DFT results

Q: What does DFT (LDA) give for polar orthorhombic (Pca21) HfO2 with N on 6.25% of the anion sites and compensating vacancies on 3.12% of the O sites (zero external stress, Hf32O58N4 periodic cell, one domain, index 1 for the long axis and 3 for the polar axis, pointing along P relative to fluorite) (remark: not checked against measurements)?
A: The stress-form piezoelectric constant (e33) is -0.30 C/m2, the stress-form piezoelectric constant (e31) is 0.36 C/m2, the stress-form piezoelectric constant (e32) is -0.82 C/m2, the stress-form piezoelectric constant (e15) is 0.02 C/m2 and the stress-form piezoelectric constant (e24) is 1.12 C/m2.

Task: estimate the DFT (r2SCAN) result for the polar Pca2₁ phase of Hf0.5Zr0.5O2 with 3.12 cat.% Ca and compensating vacancies on 1.56% of O sites ((111) thin film under +1% epitaxial strain, equal biaxial, one Zr16Hf15CaO63 SQS supercell, single-domain, Cartesian 1 along the longest lattice vector of the polar cell, 3 along +P with fluorite as the zero of polarization) (remark: not checked against measurements).
Answer: stress-form piezoelectric constant (e33) -1.14 C/m2, stress-form piezoelectric constant (e31) -1.89 C/m2, stress-form piezoelectric constant (e32) -1.63 C/m2, stress-form piezoelectric constant (e15) -0.32 C/m2 and stress-form piezoelectric constant (e24) 0.64 C/m2

Task: estimate the r2SCAN+rVV10 result for wurtzite AlN with Mg on 4.17% of the cation sites and V on 2.08% of the cation sites (stress-free, one quasi-random Al45Mg2VN48 cell, single domain) (remark: not checked against measurements).
Answer: stress-form piezoelectric constant (e33) 1.55 C/m2, stress-form piezoelectric constant (e31) -0.59 C/m2, stress-form piezoelectric constant (e15) -0.30 C/m2 and thin-film piezoelectric stress constant e31,f (clamped) -1.06 C/m2

Q: What does DFT (LDA) give for w-ZnO with 12.5% Al and 6.25% compensating vacancies on the cation sublattice (unstressed single-domain crystal, disorder represented by a single Zn39Al6O48 quasirandom cell) (remark: not checked against measurements)?
A: The stress-form piezoelectric constant (e33) is 1.34 C/m2, the stress-form piezoelectric constant (e31) is -0.67 C/m2, the stress-form piezoelectric constant (e15) is -0.48 C/m2 and the thin-film piezoelectric stress constant e31,f (clamped) is -1.35 C/m2.

Task: estimate the DFT (LDA) result for HfO2 doped with 6.25% W (cation-site basis) in the polar orthorhombic Pca2_1 phase, with 3.12% cation vacancies (cation-site basis) as charge compensation (0 GPa, Hf29W2O64 quasirandom supercell, single configuration, single domain, 1-axis on the long axis, 3-axis on the polarization vector as defined from cubic fluorite) (remark: not checked against measurements).
Answer: stress-form piezoelectric constant (e33) -1.41 C/m2, stress-form piezoelectric constant (e31) -1.46 C/m2, stress-form piezoelectric constant (e32) -1.26 C/m2, stress-form piezoelectric constant (e15) -0.17 C/m2 and stress-form piezoelectric constant (e24) 0.61 C/m2

Q: What does r2SCAN+rVV10 give for the polar Pca2₁ phase of Hf0.5Zr0.5O2 with 6.25 cat.% Sm and compensating vacancies on 1.56% of O sites (0 GPa, Hf15Zr15Sm2O63 quasirandom supercell, single configuration, single domain, 1-axis on the long axis, 3-axis on the polarization vector as defined from cubic fluorite) (remark: not checked against measurements)?
A: The stress-form piezoelectric constant (e33) is -1.57 C/m2, the stress-form piezoelectric constant (e31) is -1.44 C/m2, the stress-form piezoelectric constant (e32) is -1.70 C/m2, the stress-form piezoelectric constant (e15) is -0.22 C/m2 and the stress-form piezoelectric constant (e24) is 0.65 C/m2.

Q: What does r2SCAN+rVV10 give for wurtzite-type GaN with calcium substituted on 16.7% and tin on 16.7% of the cation sites (unstressed single-domain crystal, disorder represented by a single Ga32Ca8Sn8N48 quasirandom cell) (remark: not checked against measurements)?
A: The stress-form piezoelectric constant (e33) is 1.13 C/m2, the stress-form piezoelectric constant (e31) is -0.51 C/m2, the stress-form piezoelectric constant (e15) is -0.35 C/m2 and the thin-film piezoelectric stress constant e31,f (clamped) is -0.96 C/m2.

Q: What does DFT (PBEsol) give for the polar Pca2₁ phase of HfO2 with 6.25 cat.% Mg and compensating vacancies on 3.12% of O sites ((111) thin film under +2% epitaxial strain, equal biaxial, one Hf30Mg2O62 SQS supercell, single-domain, Cartesian 1 along the longest lattice vector of the polar cell, 3 along +P with fluorite as the zero of polarization) (remark: not checked against measurements)?
A: The stress-form piezoelectric constant (e33) is -0.75 C/m2, the stress-form piezoelectric constant (e31) is -1.14 C/m2, the stress-form piezoelectric constant (e32) is -1.12 C/m2, the stress-form piezoelectric constant (e15) is 0.02 C/m2 and the stress-form piezoelectric constant (e24) is 0.80 C/m2.

Q: What does hybrid DFT (HSE06) give for polar orthorhombic ZrO2 (space group Pca2_1) with 6.25% of the cations replaced by La and 3.12% of the anions replaced by H (0 GPa, Zr30La2O62H2 quasirandom supercell, single configuration, single domain, 1-axis on the long axis, 3-axis on the polarization vector as defined from cubic fluorite) (remark: not checked against measurements)?
A: The stress-form piezoelectric constant (e33) is -1.40 C/m2, the stress-form piezoelectric constant (e31) is -2.03 C/m2, the stress-form piezoelectric constant (e32) is -1.70 C/m2, the stress-form piezoelectric constant (e15) is -0.36 C/m2 and the stress-form piezoelectric constant (e24) is 0.55 C/m2.

Task: estimate the DFT (PBEsol) result for wurtzite-structure AlN alloyed with Sc at 41.7% cation-site occupancy, Sc atoms filling entire columns along c (variable-cell relaxation to zero stress, Al28Sc20N48 supercell, single-domain state).
Answer: stress-form piezoelectric constant (e33) 3.19 C/m2, stress-form piezoelectric constant (e31) -0.84 C/m2, stress-form piezoelectric constant (e15) -0.22 C/m2 and thin-film piezoelectric stress constant e31,f (clamped) -3.62 C/m2

Q: What does r2SCAN+rVV10 give for wurtzite Ga0.75Sc0.25N doped with 4.17% Gd on the cation sites (unstressed single-domain crystal, disorder represented by a single Ga34Sc12Gd2N48 quasirandom cell) (remark: not checked against measurements)?
A: The stress-form piezoelectric constant (e33) is 1.67 C/m2, the stress-form piezoelectric constant (e31) is -0.54 C/m2, the stress-form piezoelectric constant (e15) is -0.29 C/m2 and the thin-film piezoelectric stress constant e31,f (clamped) is -1.35 C/m2.

Task: estimate the r2SCAN+rVV10 result for wurtzite AlN doped with 8.33% B on the cation sites ((0001) thin film under +2% biaxial strain, one quasirandom Al44B4N48 supercell, monodomain state) (remark: not checked against measurements).
Answer: stress-form piezoelectric constant (e33) 1.88 C/m2, stress-form piezoelectric constant (e31) -0.43 C/m2, stress-form piezoelectric constant (e15) -0.06 C/m2 and thin-film piezoelectric stress constant e31,f (clamped) -1.04 C/m2

Q: What does DFT (PBEsol) give for w-Al0.75Sc0.25N with 4.17% of the anion sites occupied by C and 4.17% by O (unstressed single-domain crystal, disorder represented by a single Al36Sc12C2N44O2 quasirandom cell) (remark: not checked against measurements)?
A: The stress-form piezoelectric constant (e33) is 2.68 C/m2, the stress-form piezoelectric constant (e31) is -0.85 C/m2, the stress-form piezoelectric constant (e15) is -0.26 C/m2 and the thin-film piezoelectric stress constant e31,f (clamped) is -2.44 C/m2.

Task: estimate the DFT (r2SCAN) result for the polar Pca2₁ phase of HfO2 with 3.12 cat.% Co and compensating vacancies on 1.56% of O sites (0 GPa, Hf31CoO63 quasirandom supercell, single configuration, single domain, 1-axis on the long axis, 3-axis on the polarization vector as defined from cubic fluorite) (remark: not checked against measurements).
Answer: stress-form piezoelectric constant (e33) -1.18 C/m2, stress-form piezoelectric constant (e31) -1.74 C/m2, stress-form piezoelectric constant (e32) -1.46 C/m2, stress-form piezoelectric constant (e15) -0.29 C/m2 and stress-form piezoelectric constant (e24) 0.58 C/m2

Q: What does r2SCAN+rVV10 give for the polar Pca2₁ phase of ZrO2 with 3.12 cat.% Ca and compensating vacancies on 1.56% of O sites ((001) thin film under 0% epitaxial strain, equal biaxial, one Zr31CaO63 SQS supercell, single-domain, Cartesian 1 along the longest lattice vector of the polar cell, 3 along +P with fluorite as the zero of polarization) (remark: not checked against measurements)?
A: The stress-form piezoelectric constant (e33) is -1.49 C/m2, the stress-form piezoelectric constant (e31) is -1.33 C/m2, the stress-form piezoelectric constant (e32) is -1.85 C/m2, the stress-form piezoelectric constant (e15) is -0.21 C/m2 and the stress-form piezoelectric constant (e24) is 0.68 C/m2.

Q: What does DFT (LDA) give for wurtzite-type AlN with magnesium substituted on 16.7% and hafnium on 16.7% of the cation sites ((0001) thin film under -2% biaxial strain, one quasirandom Al32Mg8Hf8N48 supercell, monodomain state) (remark: not checked against measurements)?
A: The stress-form piezoelectric constant (e33) is 1.94 C/m2, the stress-form piezoelectric constant (e31) is -0.76 C/m2, the stress-form piezoelectric constant (e15) is -0.48 C/m2 and the thin-film piezoelectric stress constant e31,f (clamped) is -1.67 C/m2.

Task: estimate the DFT (PBEsol) result for wurtzite-type AlN with calcium substituted on 16.7% and hafnium on 16.7% of the cation sites ((0001) thin film under -3% biaxial strain, one quasirandom Al32Ca8Hf8N48 supercell, monodomain state) (remark: not checked against measurements).
Answer: stress-form piezoelectric constant (e33) 1.10 C/m2, stress-form piezoelectric constant (e31) -0.85 C/m2, stress-form piezoelectric constant (e15) -0.59 C/m2 and thin-film piezoelectric stress constant e31,f (clamped) -1.34 C/m2

Task: estimate the DFT (PBEsol) result for w-Al0.75Sc0.25N with 18.8% Si and 6.25% compensating vacancies on the cation sublattice (unstressed single-domain crystal, disorder represented by a single Al24Sc12Si9N48 quasirandom cell) (remark: not checked against measurements).
Answer: stress-form piezoelectric constant (e33) 2.95 C/m2, stress-form piezoelectric constant (e31) -0.65 C/m2, stress-form piezoelectric constant (e15) -0.20 C/m2 and thin-film piezoelectric stress constant e31,f (clamped) -2.44 C/m2

Task: estimate the DFT (PBEsol) result for the polar Pca2₁ phase of HfO2 with 6.25 cat.% La and compensating vacancies on 1.56% of O sites ((111) thin film under -3% epitaxial strain, equal biaxial, one Hf30La2O63 SQS supercell, single-domain, Cartesian 1 along the longest lattice vector of the polar cell, 3 along +P with fluorite as the zero of polarization) (remark: not checked against measurements).
Answer: stress-form piezoelectric constant (e33) -1.77 C/m2, stress-form piezoelectric constant (e31) -0.97 C/m2, stress-form piezoelectric constant (e32) -1.67 C/m2, stress-form piezoelectric constant (e15) 0.02 C/m2 and stress-form piezoelectric constant (e24) 0.82 C/m2

Q: What does DFT (LDA) give for Sc- and Nb-codoped o-HfO2 (Pca2₁), Sc at 6.25% and Nb at 6.25% of the cation sublattice (0 GPa, Hf28Sc2Nb2O64 quasirandom supercell, single configuration, single domain, 1-axis on the long axis, 3-axis on the polarization vector as defined from cubic fluorite) (remark: not checked against measurements)?
A: The stress-form piezoelectric constant (e33) is -1.45 C/m2, the stress-form piezoelectric constant (e31) is -1.38 C/m2, the stress-form piezoelectric constant (e32) is -1.41 C/m2, the stress-form piezoelectric constant (e15) is -0.20 C/m2 and the stress-form piezoelectric constant (e24) is 0.73 C/m2.

Q: What does DFT (r2SCAN) give for wurtzite Zn0.67Mg0.33O doped with 8.33% Sr on the cation sites (unstressed single-domain crystal, disorder represented by a single Zn28Mg16Sr4O48 quasirandom cell) (remark: not checked against measurements)?
A: The stress-form piezoelectric constant (e33) is 1.50 C/m2, the stress-form piezoelectric constant (e31) is -0.57 C/m2, the stress-form piezoelectric constant (e15) is -0.49 C/m2 and the thin-film piezoelectric stress constant e31,f (clamped) is -1.43 C/m2.

Task: estimate the DFT (PBEsol) result for Sn-doped polar orthorhombic ZrO2 (Pca2₁) with Sn on 12.5% of cation sites (0 GPa, Zr28Sn4O64 quasirandom supercell, single configuration, single domain, 1-axis on the long axis, 3-axis on the polarization vector as defined from cubic fluorite) (remark: not checked against measurements).
Answer: stress-form piezoelectric constant (e33) -2.32 C/m2, stress-form piezoelectric constant (e31) -3.02 C/m2, stress-form piezoelectric constant (e32) -2.25 C/m2, stress-form piezoelectric constant (e15) -0.40 C/m2 and stress-form piezoelectric constant (e24) 0.53 C/m2

Q: What does r2SCAN+rVV10 give for the polar Pca2₁ phase of Hf0.5Zr0.5O2 with 6.25 cat.% Al and compensating vacancies on 1.56% of O sites ((001) thin film under 0% epitaxial strain, equal biaxial, one Hf15Zr15Al2O63 SQS supercell, single-domain, Cartesian 1 along the longest lattice vector of the polar cell, 3 along +P with fluorite as the zero of polarization) (remark: not checked against measurements)?
A: The stress-form piezoelectric constant (e33) is -1.37 C/m2, the stress-form piezoelectric constant (e31) is -1.75 C/m2, the stress-form piezoelectric constant (e32) is -1.69 C/m2, the stress-form piezoelectric constant (e15) is -0.29 C/m2 and the stress-form piezoelectric constant (e24) is 0.95 C/m2.

Task: estimate the r2SCAN+rVV10 result for wurtzite GaN doped with 16.7% Gd on the cation sites (unstressed single-domain crystal, disorder represented by a single Ga40Gd8N48 quasirandom cell) (remark: not checked against measurements).
Answer: stress-form piezoelectric constant (e33) 1.20 C/m2, stress-form piezoelectric constant (e31) -0.56 C/m2, stress-form piezoelectric constant (e15) -0.36 C/m2 and thin-film piezoelectric stress constant e31,f (clamped) -1.03 C/m2